Relaxed structures from a DFT study of these cases:
- an As dangling bond (backed by one As, one Ga and one In) with added SH near the interface of Al2O3 on As-terminated In0.5Ga0.5As(001)
- an As dangling bond (backed by one As, one Ga and one In) near the interface of Al2O3 on As-terminated In0.5Ga0.5As(001)

They can include metastable forms and reference structures, such as a clean host or a free molecule. Learned potentials proposed many of the starting structures, and made any amorphous part.

A periodic cell (Al58As56Ga24H4In24O81S, charge -1, net moment 1 μB), relaxed in r2SCAN:
248
Lattice="11.849 0 0 0 11.7451 0 -0.5169 -0.4714 31.2563" pbc="T T T"
As 4.044 4.744 0.155
As 0.955 0.684 0.255
As 8.158 7.67 0.278
As 8.409 1.845 0.392
As 10.635 4.738 0.399
H 5.246 5.639 0.402
As 0.633 6.433 0.488
As 3.527 9.355 0.642
As 9.684 9.591 0.652
In 5.929 2.736 1.317
In 5.851 8.684 1.544
In 11.784 2.676 1.589
Ga 2.725 11.472 1.621
Ga 8.722 11.622 1.803
Ga 2.62 5.714 1.87
Ga 9.016 5.837 1.873
In 11.752 8.537 1.893
As 4.236 1.317 2.919
As 7.38 4.267 3.007
As 10.197 1.288 3.237
As 4.224 7.153 3.158
As 7.326 10.112 3.215
As 1.454 4.074 3.264
As 1.455 10.084 3.292
As 10.167 7.211 3.502
Ga 8.72 2.772 4.546
Ga 2.935 2.69 4.594
In 5.768 5.621 4.596
In 5.699 11.632 4.577
Ga 2.865 8.598 4.653
In 11.701 11.537 4.743
In 11.758 5.579 4.757
Ga 8.689 8.676 4.756
As 1.529 1.268 6.114
As 7.354 1.307 6.056
As 4.214 4.166 6.124
As 10.045 4.178 6.137
As 1.492 7.141 6.132
As 7.308 7.141 6.118
As 4.181 10.121 6.111
As 10.076 10.105 6.201
In 11.715 2.721 7.541
In 5.797 2.724 7.602
Ga 2.829 5.658 7.55
Ga 8.702 5.701 7.568
In 5.754 8.64 7.587
In 11.706 8.591 7.594
Ga 2.828 11.547 7.603
Ga 8.702 11.605 7.563
As 10.09 1.286 9.026
As 1.433 4.231 9.016
As 4.154 7.136 9.028
As 7.358 10.128 9.041
As 4.187 1.267 9.081
As 7.352 4.244 9.065
As 10.067 7.151 9.058
As 1.442 10.084 9.062
Ga 2.799 2.774 10.466
Ga 8.745 2.772 10.472
In 11.644 5.647 10.501
In 5.716 5.689 10.527
Ga 2.789 8.575 10.495
Ga 8.714 8.664 10.503
In -0.175 11.561 10.499
In 5.794 11.566 10.561
As 1.391 1.368 11.918
As 7.324 7.181 11.948
As 4.196 10.017 11.938
As 7.386 1.371 11.985
As 4.134 4.194 12.008
As 10.086 4.16 12.008
As 1.375 7.123 11.96
As 10.08 10.129 11.998
Ga 2.811 -0.154 13.202
Ga 8.656 5.66 13.349
Ga 8.773 -0.052 13.441
Ga 2.675 5.613 13.422
In -0.192 8.61 13.444
In 5.803 2.807 13.515
In 5.774 8.604 13.518
In -0.163 2.742 13.557
As 4.13 1.223 14.743
As 1.413 10.28 14.685
As 4.042 7.054 14.833
As 9.952 7.095 14.815
As 7.404 10.244 14.836
As 7.309 4.392 15.026
As 10.116 1.319 15.118
As 1.393 4.189 15.102
Ga 2.894 8.871 16.02
Ga 8.751 8.742 16.249
In 5.628 -0.218 16.311
Ga 2.779 2.466 16.395
Ga 8.669 2.896 16.446
In 11.465 5.668 16.417
In 5.498 5.687 16.557
In -0.082 11.493 16.556
As 0.733 7.95 17.16
As 6.559 7.949 17.488
H 8.41 0.297 17.741
As 4.528 3.495 17.74
As 4.616 9.563 17.736
As 2.107 0.524 17.777
As 7.298 1.33 17.768
As 10.649 9.406 17.786
As 9.941 4.492 18.252
H 2.765 8.385 18.993
S 1.562 7.799 19.238
Al 2.972 3.961 19.428
O 9.616 -0.27 19.734
O 1.351 4.618 19.73
O 6.853 5.928 19.825
O -0.031 1.942 19.95
Al -0.202 3.726 19.858
Al 6.895 7.868 19.903
Al 8.608 5.734 19.986
Al 1.55 1.046 20.075
Al 7.439 1.751 20.204
O 6.912 9.647 20.174
O 4.546 0.353 20.327
O 8.758 7.514 20.403
Al 10.379 1.043 20.501
O 9.108 2.332 20.522
O 3.787 5.21 20.494
Al 8.333 10.671 20.52
O 2.733 2.479 20.585
O 6.073 2.8 20.705
Al 5.655 10.857 20.718
Al 4.47 1.972 20.762
Al 5.433 5.779 20.865
Al 2.065 5.943 20.926
O 7.152 0.18 20.997
O 5.443 7.549 21.099
O 1.135 -0.107 21.309
O 11.114 3.87 21.583
O 8.709 4.976 21.613
O 0.332 6.439 21.616
O 2.676 7.499 21.62
Al 9.838 8.256 21.685
O -0.332 8.917 21.917
O 9.105 9.884 21.898
Al 9.306 3.334 22.017
Al 4.177 8.323 22.108
O 4.74 10.055 22.069
O 10.482 0.759 22.278
O 1.964 4.807 22.419
O 6.201 5.156 22.391
Al 0.631 10.424 22.411
O 4.374 2.697 22.482
Al 6.146 3.356 22.458
Al 1.063 7.862 22.469
Al 0.173 5.008 22.604
O 7.762 2.575 22.653
Al 2.699 3.279 22.768
Al 7.886 5.919 22.939
O 9.259 7.178 22.999
O 1.892 9.427 23.112
Al 9.702 10.871 23.247
Al 11.396 1.872 23.332
O 1.221 2.486 23.306
Al 4.769 11.012 23.627
O 10.065 3.006 23.674
O 5.859 0.782 23.758
O 4.125 7.754 23.808
O 11.379 10.778 23.849
O 8.454 0.075 24.043
O 3.51 0.557 24.139
Al 7.432 1.526 24.053
O 1.22 7.289 24.149
O 7.076 7.103 24.226
O 6.086 3.174 24.306
O 11.418 5.175 24.293
O 8.28 4.869 24.401
O 6.12 10.059 24.408
Al 4.615 1.979 24.468
O 9.025 9.48 24.538
O 3.214 3.362 24.619
Al 8.783 7.754 24.627
Al 2.567 8.579 24.613
Al 9.938 4.304 24.894
Al 5.411 7.2 24.852
O 3.746 10.007 24.883
O -0.039 1.446 25.015
Al 7.698 10.5 25.003
Al 1.496 2.453 25.202
Al 6.677 4.593 25.165
O 5.143 5.492 25.329
Al 0.82 6.014 25.348
Al -0.151 -0.237 25.423
Al 2.991 -0.254 25.692
Al 3.605 4.656 25.842
O 7.818 1.662 25.878
O 2.501 5.957 25.953
O 9.533 7.005 25.968
Al 5.3 9.889 26.026
O 1.333 10.793 25.968
O 0.958 3.801 26.191
O 2.427 1.368 26.27
O 4.915 2.039 26.298
O 9.831 3.466 26.442
O 5.34 8.132 26.354
O 2.219 8.491 26.363
O 10.288 0.076 26.488
Al 9.47 1.685 26.626
O 7.085 10.305 26.632
O 6.826 4.067 26.807
Al 6.516 2.313 26.916
O 0.282 6.721 26.89
O 4.396 11.172 26.889
Al 10.588 7.565 27.226
O 11.12 9.273 27.261
Al 1.112 9.6 27.374
O 3.42 3.897 27.476
Al 2.121 7.024 27.491
Al 3.439 2.081 27.552
Al 1.099 3.727 27.953
Al 10.582 10.838 27.995
Al 5.2 7.658 28.081
Al 9.67 3.735 28.317
O 3.811 6.589 28.254
Al 7.644 10.065 28.304
O 9.322 1.971 28.378
Al 6.736 4.871 28.38
O 6.574 6.606 28.433
O 8.338 8.506 28.421
O 0.417 11.16 28.385
O 6.835 2.084 28.618
O 1.778 2.164 28.596
O 11.336 4.15 28.647
O 1.645 5.372 28.678
O 1.728 8.476 28.691
O 9.017 11.144 28.72
Al 4.71 11.263 28.663
O 8.45 4.946 28.772
O 10.322 6.8 28.825
O 4.68 9.206 28.783
O 4.385 1.376 28.893
Al 3.575 4.973 29.008
O 6.5 11.224 29.048
Al 8.421 6.89 29.106
O 5.347 4.178 29.187
O 2.928 11.059 29.172
Al 7.991 0.832 29.302
Al -0.109 5.772 29.342
Al 1.507 0.489 29.362
Al 3.034 9.3 29.597
Al 5.486 2.457 29.797
H 9.553 9.38 30.478

A periodic cell (Al58As56Ga24H4In24O81S, charge -2), relaxed in r2SCAN:
248
Lattice="11.849 0 0 0 11.7451 0 -0.5169 -0.4714 31.2563" pbc="T T T"
As 0.919 0.763 0.209
As 7.935 2.09 0.221
As 4.13 4.722 0.201
As 8.096 7.744 0.242
As 10.623 4.839 0.384
H 5.234 5.746 0.411
As 0.645 6.507 0.468
As 3.446 9.372 0.637
As 9.575 9.708 0.631
In 11.778 2.769 1.559
In 5.767 8.725 1.555
Ga 2.625 11.488 1.6
Ga 8.499 0.018 1.729
In 5.704 2.952 1.669
Ga 8.982 5.947 1.845
Ga 2.596 5.725 1.884
In 11.67 8.613 1.868
As 4.082 1.32 3.003
As 10.055 1.397 3.101
As 7.362 4.429 3.102
As 4.151 7.199 3.176
As 7.224 10.192 3.196
As 1.39 4.133 3.289
As 1.36 10.147 3.291
As 10.108 7.296 3.501
In 5.622 -0.07 4.639
Ga 8.659 2.843 4.572
Ga 2.817 2.737 4.67
In 5.683 5.724 4.687
Ga 2.77 8.653 4.669
In 11.553 11.629 4.667
In 11.687 5.656 4.776
Ga 8.617 8.762 4.756
As 1.385 1.31 6.116
As 7.285 1.379 6.07
As 7.246 7.245 6.15
As 4.085 10.164 6.134
As 4.134 4.213 6.156
As 9.986 4.24 6.151
As 1.414 7.206 6.161
As 9.996 10.192 6.191
Ga 8.624 -0.078 7.598
In 11.636 2.788 7.602
Ga 2.753 5.715 7.595
Ga 8.63 5.766 7.598
In 5.668 8.71 7.648
In 11.616 8.673 7.623
Ga 2.716 11.598 7.624
In 5.723 2.779 7.653
As 4.093 1.314 9.092
As 10.015 1.338 9.053
As 1.366 4.29 9.055
As 7.282 4.312 9.086
As 4.077 7.186 9.062
As 9.989 7.216 9.078
As 1.35 10.151 9.094
As 7.278 10.199 9.073
Ga 2.73 2.824 10.532
Ga 8.677 2.83 10.508
In 11.583 5.727 10.548
Ga 2.692 8.622 10.539
In 5.694 -0.129 10.613
In 11.603 -0.108 10.572
In 5.648 5.747 10.586
Ga 8.625 8.721 10.559
As 1.328 1.43 11.992
As 7.309 1.427 11.992
As 10.038 4.211 12.018
As 1.305 7.183 12.017
As 7.237 7.242 12.007
As 4.092 10.058 11.964
As 10.014 10.171 12.024
As 4.071 4.251 12.057
Ga 2.71 -0.149 13.3
Ga 8.617 5.707 13.376
Ga 8.701 0.001 13.462
Ga 2.626 5.679 13.517
In 11.576 8.667 13.534
In 5.738 2.839 13.567
In -0.198 2.856 13.645
In 5.612 8.622 13.594
As 4.069 1.248 14.776
As 9.889 7.127 14.848
As 1.331 10.283 14.792
As 7.274 10.297 14.79
As 7.302 4.405 15.026
As 3.893 7.142 14.98
As 10.074 1.369 15.104
As 1.331 4.322 15.21
Ga 8.609 8.788 16.177
In 5.571 -0.187 16.372
Ga 2.718 2.493 16.438
Ga 2.541 8.822 16.39
Ga 8.705 2.958 16.49
In 5.47 5.664 16.529
In -0.202 -0.233 16.615
In 11.572 6.058 16.587
As 6.486 7.961 17.487
H 8.457 0.288 17.683
As 7.347 1.324 17.746
As 4.644 3.328 17.725
As 2.042 0.541 17.786
As 10.314 9.543 17.771
As 4.57 9.644 17.833
As 0.533 8.192 17.886
As 10.048 4.529 18.225
S 2.865 6.705 18.575
H 4.141 7.078 18.811
Al 3.155 4.518 19.042
O 9.609 -0.222 19.769
Al -0.089 3.691 19.844
O 1.496 4.501 19.756
O 6.923 5.891 19.825
Al 6.947 7.836 19.883
O -0.009 1.913 19.954
Al 8.684 5.7 19.961
Al 1.567 1.012 20.131
O 4.609 0.418 20.24
Al 7.459 1.725 20.187
O 6.945 9.608 20.165
O 8.801 7.483 20.395
Al 10.399 1.061 20.51
O 9.127 2.342 20.507
Al 8.349 10.647 20.492
O 3.957 5.022 20.642
Al 5.638 10.843 20.589
Al 4.452 2.049 20.655
O 6.118 2.818 20.682
O 2.668 2.255 20.881
Al 5.549 5.721 20.916
O 7.154 0.149 20.965
Al 2.206 5.844 20.97
O 5.512 7.498 21.112
O 1.069 -0.201 21.271
O 11.181 3.824 21.579
O 8.794 4.968 21.603
O 0.44 6.369 21.562
O 2.709 7.482 21.551
Al 9.866 8.24 21.661
O -0.293 8.84 21.899
O 9.15 9.869 21.878
Al 9.354 3.319 21.996
Al 4.21 8.308 22.041
O 4.743 10.053 21.997
O 10.483 0.766 22.299
Al 6.186 3.319 22.44
O 6.312 5.127 22.446
Al 1.12 7.798 22.42
Al 0.643 10.347 22.392
O 4.456 2.682 22.504
Al 2.681 3.1 22.521
O 2.029 4.727 22.451
O 7.806 2.552 22.635
Al 0.251 4.962 22.584
Al 7.973 5.896 22.918
O 9.304 7.169 22.995
O 1.92 9.379 23.092
Al 9.747 10.905 23.18
Al 11.418 1.866 23.344
O 1.24 2.434 23.328
Al 4.801 10.994 23.561
O 10.095 3.001 23.671
O 5.896 0.746 23.768
O 4.164 7.746 23.762
O 11.406 10.752 23.825
O 8.471 0.026 24.004
Al 7.477 1.492 24.006
O 3.531 0.528 24.1
O 1.282 7.235 24.125
O 6.156 3.144 24.325
O -0.368 5.148 24.282
O 7.126 7.058 24.262
Al 4.625 1.976 24.388
O 8.353 4.865 24.386
O 6.139 9.998 24.356
O 3.243 3.294 24.645
Al 8.834 7.72 24.628
Al 2.61 8.545 24.569
O 9.065 9.438 24.551
Al 5.44 7.195 24.816
Al 9.991 4.302 24.874
O 3.775 9.987 24.852
Al 7.72 10.447 24.941
O -0.043 1.447 25.049
Al 6.714 4.639 25.079
Al 1.569 2.443 25.176
O 5.156 5.488 25.278
Al 0.882 5.968 25.335
Al -0.119 -0.256 25.389
Al 3.021 -0.276 25.651
O 7.934 1.673 25.799
Al 3.65 4.608 25.792
O 1.359 10.76 25.942
O 2.555 5.918 25.971
O 9.602 6.957 25.959
Al 5.318 9.869 25.975
O 1.012 3.772 26.204
O 2.451 1.321 26.277
O 4.953 1.969 26.251
O 5.352 8.115 26.342
O 2.26 8.456 26.332
O 9.897 3.47 26.433
O 10.329 0.028 26.479
Al 9.569 1.675 26.568
O 7.107 10.295 26.585
Al 6.575 2.338 26.721
O 6.848 4.101 26.737
O 0.346 6.664 26.914
O 4.409 11.121 26.882
Al 10.65 7.527 27.209
O 11.17 9.233 27.263
Al 1.158 9.566 27.335
Al 3.527 2.039 27.505
O 3.532 3.859 27.456
Al 2.191 6.997 27.466
Al 1.136 3.678 27.955
Al 10.631 10.809 27.975
Al 5.236 7.638 28.067
Al 7.684 10.046 28.244
O 9.402 1.943 28.349
Al 9.717 3.72 28.27
Al 6.78 4.844 28.329
O 3.863 6.548 28.282
O 6.913 2.035 28.398
O 6.611 6.578 28.418
O 8.369 8.488 28.389
O 0.466 11.124 28.381
O 1.849 2.143 28.6
Al 4.754 11.231 28.64
O -0.472 4.123 28.659
O 8.49 4.921 28.742
O 1.718 5.292 28.711
O 1.785 8.45 28.664
O 9.058 11.124 28.712
O 10.356 6.778 28.813
O 4.716 9.174 28.806
O 4.457 1.35 28.895
Al 3.64 4.899 28.97
O 6.549 11.197 29.009
Al 8.451 6.87 29.066
Al 8.023 0.83 29.177
O 5.448 4.108 29.217
O 2.977 11.052 29.188
Al 1.552 0.474 29.33
Al -0.055 5.756 29.302
Al 3.064 9.288 29.587
Al 5.688 2.36 29.671
H 9.476 9.445 30.458

A periodic cell (Al58As56Ga24H4In24O81S, charge -2), relaxed in r2SCAN:
248
Lattice="11.849 0 0 0 11.7451 0 -0.5169 -0.4714 31.2563" pbc="T T T"
As 3.933 4.663 0.05
As 1 0.621 0.279
As 8.196 7.626 0.302
As 8.792 1.685 0.419
As 10.649 4.718 0.4
H 5.223 5.369 0.408
As 0.633 6.41 0.49
As 3.589 9.376 0.631
As 9.738 9.529 0.676
In 6.346 2.545 1.181
In 5.9 8.651 1.532
In 11.682 2.572 1.55
Ga 2.834 11.505 1.63
Ga 2.628 5.64 1.815
Ga 9.065 5.8 1.906
In -0.025 8.519 1.898
Ga 8.861 11.551 1.883
As 4.391 1.341 2.864
As 7.462 4.197 3.015
As 4.251 7.096 3.11
As 1.455 3.995 3.215
As 7.371 10.068 3.235
As 1.535 10.074 3.285
As 10.27 1.232 3.376
As 10.234 7.19 3.513
Ga 3.014 2.671 4.522
In 5.812 5.575 4.547
Ga 8.782 2.749 4.602
Ga 2.924 8.555 4.627
In 5.735 11.61 4.564
In -0.028 5.526 4.735
Ga 8.734 8.635 4.762
In -0.047 11.477 4.81
As 1.628 1.256 6.115
As 7.389 1.269 6.074
As 4.256 4.143 6.104
As 1.539 7.108 6.119
As 7.346 7.091 6.107
As 4.231 10.084 6.105
As 10.107 4.168 6.169
As 10.12 10.06 6.222
In -0.068 2.686 7.529
Ga 2.876 5.632 7.534
In 5.828 2.699 7.591
Ga 8.746 5.682 7.574
In -0.098 8.544 7.593
In 5.802 8.604 7.571
Ga 2.891 11.52 7.601
Ga 8.746 11.575 7.566
As 10.136 1.267 9.024
As 1.48 4.208 9.016
As 4.192 7.115 9.025
As 7.395 10.098 9.043
As 4.229 1.248 9.094
As 7.384 4.22 9.063
As 10.103 7.13 9.076
As 1.483 10.059 9.056
Ga 2.835 2.755 10.468
Ga 8.781 2.752 10.463
In -0.167 5.616 10.496
In 5.749 5.667 10.52
Ga 2.825 8.555 10.488
Ga 8.75 8.647 10.506
In -0.136 11.536 10.49
In 5.835 11.542 10.557
As 1.416 1.354 11.918
As 7.349 7.166 11.949
As 4.224 10.006 11.937
As 7.419 1.356 11.984
As 10.112 4.144 12.009
As 4.162 4.182 12.014
As 1.404 7.105 11.957
As 10.109 10.121 12.002
Ga 2.836 -0.165 13.199
Ga 8.679 5.647 13.344
Ga 8.801 -0.06 13.441
Ga 2.697 5.6 13.422
In -0.166 8.593 13.433
In 5.83 2.792 13.509
In 5.797 8.591 13.512
In -0.143 2.725 13.555
As 4.148 1.218 14.742
As 1.428 10.272 14.677
As 4.057 7.051 14.83
As 9.97 7.089 14.811
As 7.423 10.238 14.832
As 7.324 4.387 15.023
As 10.127 1.319 15.127
As 1.405 4.18 15.104
Ga 2.907 8.869 16.012
Ga 8.765 8.736 16.243
In 5.645 -0.223 16.305
Ga 2.79 2.457 16.394
In 11.473 5.662 16.416
Ga 8.676 2.899 16.451
In -0.072 11.487 16.546
In 5.512 5.687 16.551
As 0.739 7.949 17.151
As 6.568 7.953 17.486
As 4.524 3.512 17.742
As 4.621 9.564 17.729
H 8.407 0.31 17.76
As 2.106 0.519 17.776
As 7.294 1.341 17.772
As 10.657 9.403 17.78
As 9.925 4.516 18.257
H 2.774 8.391 18.982
S 1.564 7.821 19.231
Al 2.955 3.986 19.418
O 9.607 -0.25 19.738
O 1.334 4.644 19.723
O 6.838 5.953 19.83
O -0.051 1.967 19.937
Al -0.218 3.751 19.857
Al 6.88 7.894 19.904
Al 8.592 5.762 19.994
Al 1.53 1.068 20.062
Al 7.417 1.775 20.209
O 6.896 9.674 20.175
O 4.538 0.378 20.331
O 8.741 7.543 20.406
Al 10.361 1.069 20.502
O 9.086 2.356 20.526
O 2.715 2.492 20.537
O 3.767 5.239 20.483
Al 8.319 10.697 20.522
O 6.052 2.822 20.708
Al 5.644 10.884 20.73
Al 4.443 2 20.758
Al 5.412 5.807 20.863
Al 2.047 5.974 20.914
O 7.141 0.204 21.005
O 5.423 7.578 21.095
O 1.105 -0.077 21.304
O 11.094 3.894 21.58
O 8.689 5.006 21.622
O 0.311 6.471 21.598
O 2.658 7.531 21.612
Al 9.815 8.286 21.692
O -0.355 8.947 21.906
O 9.082 9.914 21.906
Al 9.279 3.359 22.021
Al 4.158 8.353 22.108
O 4.722 10.084 22.074
O 10.462 0.794 22.279
O 1.943 4.849 22.413
O 6.174 5.182 22.387
Al 0.597 10.457 22.411
O 4.338 2.742 22.468
Al 6.116 3.383 22.46
Al 1.043 7.896 22.453
Al 0.148 5.044 22.594
O 7.736 2.605 22.662
Al 2.685 3.338 22.807
Al 7.856 5.946 22.949
O 9.232 7.212 23.005
O 1.867 9.462 23.101
Al 11.375 1.911 23.325
O 1.198 2.538 23.304
Al 9.664 10.903 23.262
Al 4.74 11.048 23.633
O 10.04 3.039 23.672
O 5.825 0.823 23.759
O 4.099 7.782 23.805
O 11.345 10.802 23.851
O 8.424 0.123 24.057
O 3.483 0.596 24.141
Al 7.391 1.57 24.075
O 1.193 7.322 24.128
O 7.042 7.142 24.208
O 6.057 3.203 24.306
O 11.379 5.216 24.276
O 8.248 4.899 24.411
O 6.092 10.107 24.415
Al 4.588 2.012 24.496
O 8.984 9.524 24.538
O 3.196 3.406 24.626
Al 8.741 7.798 24.627
Al 2.535 8.612 24.609
Al 5.383 7.223 24.85
Al 9.912 4.332 24.896
O 3.713 10.04 24.878
O -0.055 1.471 24.997
Al 7.665 10.549 25.023
Al 1.457 2.49 25.203
Al 6.653 4.603 25.19
O 5.125 5.517 25.342
Al 0.788 6.049 25.328
Al -0.184 -0.203 25.423
Al 2.959 -0.218 25.694
O 7.753 1.681 25.911
Al 3.574 4.699 25.859
O 2.469 6 25.929
O 9.474 7.056 25.976
Al 5.267 9.92 26.033
O 1.303 10.834 25.966
O 0.91 3.848 26.168
O 2.397 1.41 26.26
O 4.88 2.102 26.318
O 5.315 8.162 26.34
O 9.795 3.489 26.437
O 2.179 8.534 26.355
O 10.253 0.122 26.478
Al 9.412 1.717 26.642
O 7.045 10.329 26.644
O 6.812 4.083 26.829
O 0.239 6.777 26.844
O 4.372 11.221 26.876
Al 6.47 2.337 26.993
Al 10.555 7.605 27.218
O 11.082 9.316 27.25
Al 1.076 9.646 27.378
O 3.325 3.943 27.482
Al 2.071 7.064 27.482
Al 3.376 2.129 27.562
Al 1.077 3.785 27.936
Al 10.538 10.878 27.989
Al 5.173 7.691 28.07
O 3.771 6.641 28.217
Al 9.639 3.768 28.329
Al 7.6 10.102 28.322
O 9.265 2.014 28.382
Al 6.705 4.906 28.395
O 6.546 6.643 28.432
O 0.372 11.204 28.375
O 8.294 8.546 28.454
O 1.712 2.197 28.58
O 11.307 4.189 28.634
O 1.582 5.458 28.64
Al 4.67 -0.427 28.658
O 6.772 2.133 28.706
O 1.692 8.518 28.686
O 8.97 11.184 28.691
O 8.424 4.986 28.775
O 10.299 6.84 28.817
O 4.655 9.247 28.751
O 4.324 1.416 28.878
Al 3.526 5.052 29.023
O 5.281 4.243 29.145
Al 8.395 6.922 29.117
O 2.888 11.084 29.144
O 6.456 11.269 29.059
Al 7.944 0.863 29.344
Al 1.469 0.519 29.365
Al -0.147 5.805 29.355
Al 3.015 9.33 29.584
Al 5.341 2.545 29.848
H 9.567 9.377 30.503

A periodic cell (Al58As56Ga24H4In24O81S), relaxed in r2SCAN:
248
Lattice="11.849 0 0 0 11.7451 0 -0.5169 -0.4714 31.2563" pbc="T T T"
As 0.923 0.741 0.223
As 7.953 2.082 0.247
As 4.139 4.7 0.205
As 8.117 7.738 0.253
As 10.643 4.827 0.382
H 5.246 5.723 0.408
As 0.664 6.495 0.473
As 9.601 9.698 0.634
As 3.468 9.361 0.652
In 5.795 8.716 1.549
In 11.796 2.758 1.556
Ga 2.644 11.477 1.603
Ga 8.524 0.003 1.736
In 5.719 2.935 1.68
Ga 9.004 5.932 1.844
Ga 2.614 5.711 1.887
In 11.694 8.602 1.868
As 4.102 1.303 3.004
As 10.082 1.384 3.098
As 7.385 4.414 3.099
As 4.181 7.184 3.164
As 7.253 10.172 3.197
As 1.413 4.112 3.285
As 1.387 10.13 3.29
As 10.134 7.28 3.497
Ga 8.685 2.827 4.557
Ga 2.804 8.635 4.649
In 5.651 11.658 4.625
Ga 2.843 2.72 4.661
In 5.709 5.712 4.673
Ga 8.648 8.745 4.748
In 11.58 11.614 4.652
In 11.713 5.638 4.759
As 1.417 1.287 6.106
As 7.318 1.357 6.054
As 4.165 4.197 6.143
As 10.016 4.222 6.137
As 1.451 7.182 6.137
As 7.28 7.223 6.14
As 4.12 10.143 6.119
As 10.033 10.173 6.181
Ga 8.662 -0.094 7.57
In 5.761 2.762 7.619
In 11.667 2.767 7.572
Ga 2.787 5.698 7.567
Ga 8.664 5.743 7.573
In 11.662 8.648 7.585
In 5.709 8.694 7.621
Ga 2.753 11.575 7.596
As 10.049 1.321 9.036
As 1.398 4.27 9.027
As 4.119 7.167 9.036
As 10.036 7.194 9.047
As 4.137 1.291 9.062
As 7.321 4.282 9.067
As 1.399 10.115 9.069
As 7.327 10.177 9.051
In 11.639 -0.149 10.511
Ga 2.769 2.802 10.468
Ga 8.711 2.807 10.483
In 5.686 5.723 10.539
In 11.609 5.691 10.509
Ga 2.755 8.605 10.505
Ga 8.683 8.697 10.507
In 5.75 -0.139 10.567
As 1.368 1.394 11.919
As 4.171 10.041 11.939
As 7.355 1.4 11.987
As 4.112 4.214 12.007
As 10.062 4.19 12.008
As 1.349 7.153 11.966
As 7.302 7.21 11.95
As 10.054 10.152 12
Ga 2.789 -0.131 13.207
Ga 8.747 -0.029 13.442
Ga 2.656 5.636 13.423
Ga 8.636 5.686 13.354
In 5.782 2.834 13.525
In -0.214 8.639 13.456
In 5.754 8.629 13.526
In -0.181 2.77 13.558
As 4.117 1.238 14.742
As 1.402 10.299 14.693
As 4.029 7.069 14.834
As 9.938 7.114 14.82
As 7.389 10.263 14.839
As 7.299 4.41 15.03
As 10.107 1.332 15.109
As 1.383 4.209 15.099
Ga 2.883 8.885 16.028
In 5.612 -0.202 16.319
Ga 8.738 8.759 16.253
Ga 2.77 2.483 16.391
Ga 8.665 2.905 16.442
In 11.458 5.685 16.414
In -0.092 -0.235 16.564
In 5.488 5.699 16.56
As 0.728 7.962 17.166
As 6.551 7.958 17.486
H 8.414 0.297 17.722
As 4.535 3.491 17.732
As 4.61 9.574 17.743
As 2.111 0.539 17.772
As 7.304 1.331 17.763
As 10.643 9.418 17.791
As 9.959 4.476 18.241
H 2.757 8.39 19.002
S 1.56 7.79 19.242
Al 2.99 3.95 19.43
O 9.627 -0.281 19.726
O 1.37 4.604 19.731
O 6.867 5.915 19.813
Al -0.183 3.71 19.852
Al 6.91 7.854 19.897
O -0.008 1.927 19.957
Al 8.623 5.717 19.965
Al 1.573 1.033 20.08
Al 7.464 1.739 20.198
O 6.927 9.632 20.17
O 4.557 0.339 20.318
O 8.777 7.494 20.392
Al 10.4 1.023 20.494
O 9.137 2.316 20.512
O 3.806 5.193 20.498
Al 8.349 10.654 20.514
O 2.752 2.475 20.621
O 6.095 2.79 20.697
Al 5.668 10.842 20.706
Al 4.497 1.957 20.756
Al 5.453 5.763 20.861
Al 2.083 5.923 20.932
O 7.167 0.167 20.988
O 5.464 7.532 21.1
O 1.17 -0.129 21.307
O 11.135 3.859 21.578
O 8.731 4.955 21.589
O 0.354 6.419 21.632
O 2.694 7.477 21.625
Al 9.866 8.232 21.669
O -0.306 8.897 21.924
O 9.131 9.857 21.882
Al 9.338 3.321 22.003
Al 4.195 8.307 22.104
O 4.759 10.039 22.062
O 10.509 0.727 22.271
O 1.987 4.776 22.418
O 6.231 5.141 22.388
Al 0.669 10.401 22.405
O 4.408 2.665 22.487
Al 6.175 3.34 22.451
Al 1.085 7.838 22.483
O 7.791 2.556 22.631
Al 0.201 4.981 22.609
Al 2.713 3.232 22.723
Al 7.921 5.898 22.915
O 9.284 7.154 22.986
O 1.923 9.403 23.117
Al 9.748 10.837 23.224
Al 11.42 1.836 23.333
O 1.245 2.444 23.302
Al 4.799 10.987 23.618
O 5.895 0.757 23.745
O 10.095 2.98 23.664
O 4.151 7.742 23.808
O 11.419 10.761 23.844
O 8.483 0.02 24.009
Al 7.485 1.479 24.003
O 3.54 0.528 24.131
O 7.109 7.057 24.248
O 1.244 7.272 24.171
O 6.114 3.167 24.301
O -0.389 5.142 24.307
Al 4.64 1.959 24.429
O 8.323 4.847 24.372
O 6.148 10.021 24.398
O 9.068 9.435 24.534
O 3.231 3.329 24.606
Al 8.828 7.711 24.625
Al 2.599 8.56 24.616
Al 9.969 4.281 24.883
Al 5.435 7.191 24.852
O 3.781 9.986 24.888
O -0.019 1.427 25.027
Al 7.735 10.454 24.977
Al 6.701 4.62 25.114
Al 1.537 2.424 25.199
O 5.151 5.483 25.305
Al -0.113 -0.263 25.419
Al 0.849 5.993 25.367
Al 3.026 -0.278 25.69
O 7.905 1.665 25.8
Al 3.634 4.621 25.822
O 2.53 5.92 25.976
O 9.597 6.961 25.958
Al 5.335 9.869 26.021
O 1.368 10.759 25.966
O 1.008 3.757 26.215
O 2.462 1.335 26.28
O 4.947 1.987 26.258
O 9.878 3.453 26.439
O 5.368 8.113 26.366
O 2.262 8.456 26.371
O 10.326 0.04 26.491
Al 9.534 1.667 26.6
O 7.129 10.29 26.616
Al 6.567 2.319 26.767
O 6.849 4.079 26.759
O 0.325 6.674 26.942
O 4.427 11.138 26.903
Al 10.62 7.538 27.234
O 11.161 9.242 27.271
Al 1.152 9.564 27.371
Al 3.513 2.039 27.542
O 3.522 3.856 27.463
Al 2.176 6.99 27.501
Al 1.131 3.675 27.97
Al 10.628 10.814 27.996
Al 5.232 7.63 28.092
Al 9.712 3.712 28.296
O 3.86 6.539 28.288
Al 7.693 10.03 28.28
O 9.388 1.939 28.37
O 6.904 2.011 28.431
Al 6.778 4.84 28.351
O 6.609 6.574 28.437
O 8.39 8.472 28.385
O 0.465 11.127 28.39
O 1.85 2.136 28.609
O 11.374 4.119 28.659
O 1.714 5.293 28.713
O 1.771 8.442 28.696
O 9.059 11.12 28.734
Al 4.755 11.223 28.671
O 8.486 4.913 28.756
O 10.347 6.771 28.832
O 4.709 9.171 28.812
O 4.456 1.345 28.915
Al 3.639 4.894 28.99
O 6.55 11.176 29.04
Al 8.452 6.862 29.093
Al 8.015 0.813 29.219
O 5.443 4.097 29.22
O 2.972 11.043 29.193
Al -0.063 5.753 29.314
Al 1.55 0.467 29.354
Al 3.059 9.281 29.606
Al 5.681 2.356 29.709
H 9.508 9.426 30.461
